We ran DD-PBE0 on HSE06 geometries on Ni on Al's site in wurtzite AlN (P63mc) (charge -2, spin 1/2, about Cs symmetry, nucleus: N with 3 Al at 1.82 Å and 1 Ni at 2.06 Å, 2.06 Å from the atom with the most spin) and found that its ¹⁴N isotropic hyperfine coupling constant is 4.90 MHz, its ¹⁴N anisotropic hyperfine constant b (A∥ = a + 2b) is 1.15 MHz, its ¹⁴N quadrupole coupling constant e²qQ/h is 0.40 MHz and its spin-up minus spin-down electron count in the atom's Voronoi cell is 0.009 electrons.